Calculated properties

| compound | space group | method | E_f [eV per atom] |
|---|---|---|---|
| AlGa₆Mg₁₂ | R3̄ | r²SCAN | -0.06 |
| Ir₇Ru₄Fe | P1̄ | r²SCAN | -0.04 |
| Bi₄Pt₂Sr₃ | C2/m | r2SCAN+rVV10 | -0.76 |
| VNi₂AgSe₄ | P4̄2m | r²SCAN | -0.49 |
| GaNi₂Ba | R3̄m | r²SCAN | -0.31 |
| NbInCaO₅ | C2/c | r²SCAN | -2.63 |
| RuAgSbO₆ | C2/c | r²SCAN | -0.99 |
| Pu2Cl3F2 | C2/m | r2SCAN+U | -3.05 |